formula	space group	functional	remark	result
Sc2HfIr3Ge3	Amm2	r²SCAN	-	number of electrons in occupied 4s states per Ge atom 1.3; band center ε_4s − E$_F$ of occupied Ge states -9.86 eV; number of electrons in occupied 4p states per Ge atom 3.1; band center ε_4p − E$_F$ of occupied Ge states -3.93 eV
Ca$_3$Bi$_5$	I$\bar{4}$m2	r2SCAN+rVV10	-	elastic stiffness C11 58.8 GPa; elastic stiffness C12 38.4 GPa; elastic stiffness C13 37.3 GPa; elastic stiffness C33 48.1 GPa; elastic stiffness C44 5.4 GPa; elastic stiffness C66 25.6 GPa
Rb$_2$NaRhCl$_6$	P$\bar{3}$m1	r2SCAN+rVV10	-	VB1–VB2 splitting 0.00 eV
Zr$_2$Pd$_2$GaBi	I$\bar{4}$2d	HSE	-	computed smallest direct band-gap energy E$_g$,dir 0.65 eV; computed E$_g$ (with SOC) 0.61 eV; computed minimum direct band gap with spin-orbit coupling 0.61 eV
HoBiCd2O6	R3	r²SCAN	-	valence-band hole effective mass within the ab plane 4.3 mₑ; hole effective mass along [001] 4.6 mₑ
VTe$_4$	P4/nbm	r2SCAN+rVV10	-	average QTAIM atomic volume of V 11.8 Å3; average QTAIM atomic volume of Te 32.5 Å3
YMn2GaC	Cmcm, orthorhombic	r²SCAN	metallic, and in good metals electrons carry most of the heat	B/G 1.46; longitudinal acoustic velocity 5.41 km/s; transverse sound velocity 3.24 km/s; mean sound speed 3.59 km/s; Θ$_D$ 431 K; minimum lattice thermal conductivity κ$_{min}$ 1.1 W/m-K
Cs$_2$BaPa$_2$O$_7$	I4/mmm	r²SCAN	-	E above hull 0.0 meV/atom; cohesive energy 6.31 eV per atom; volumetric mass density 6.88 g/cm^3; DFT+SOC formation energy -3.318 eV per atom
CsTlThTe3	P21/m	r2SCAN+rVV10	-	principal EFG component V$_{zz}$ at the Th site -8.23 ×10²¹ V/m²; EFG asymmetry parameter η at the Th site 0.75; modulus of the thorium nuclear quadrupole coupling e²Qq/h 619 MHz; highest Th NQR frequency 171 MHz
La2Pd3Zn6	P-62m	r²SCAN	-	modulus of the palladium nuclear quadrupole coupling e²Qq/h 163 MHz; highest Pd NQR frequency 45.2 MHz
PaPuN$_2$Se	I4mm	r²SCAN	-	effective density of states for holes at T = 300 K 2.5e+21 per cm³; VB1–VB2 splitting in the spin channel of the VBM 0.07 eV; splitting between the highest spin-up and highest spin-down valence states 1.44 eV
Ca$_3$Ag$_{11}$	Immm	r²SCAN	-	worst-axis resistivity scaling figure of merit ρ$_0$ × λ 18.0 ×10⁻¹⁶ Ω m²